monoclinic hafnium dioxide [#14], Sn–H defect pair (Sn_Hf–H_i), spin-1/2 center with charge 0 and roughly C1 symmetry; PBEsol on HSE06 geometries (remark: this charge is never the stable one); net spin on all the H atoms: 0.00 electrons; net spin on all the Hf atoms: 0.10 electrons; net spin on all the O atoms: 0.53 electrons; net spin on all the Sn atoms: 0.36 electrons
diamond cubic Si [Fd-3m], vacancy of Si next to interstitial H, charge -1, spin 1, about C3v symmetry; DD-PBE0 on HSE06 geometries (remark: the ground state is unsure); net spin on all the H atoms: 0.09 electrons; net spin on all the Si atoms: 1.91 electrons
hafnon (hafnium orthosilicate), vacancy–H defect pair (V_O–H_i), charge state 0, total spin 1/2, point group approx. Cs; DD-PBE0 on HSE06 geometries (remark: this charge is never the stable one); net spin on all the H atoms: 0.21 electrons; net spin on all the Hf atoms: 0.51 electrons; net spin on all the O atoms: 0.20 electrons; net spin on all the Si atoms: 0.08 electrons
low quartz (silicon dioxide), Zr–H defect pair (Zr_Si–H_i), spin-1/2 center with charge 0 and roughly C1 symmetry; PBEsol on HSE06 geometries (remark: this charge is never the stable one); net spin on all the H atoms: 0.03 electrons; net spin on all the O atoms: 0.34 electrons; net spin on all the Si atoms: 0.10 electrons; net spin on all the Zr atoms: 0.53 electrons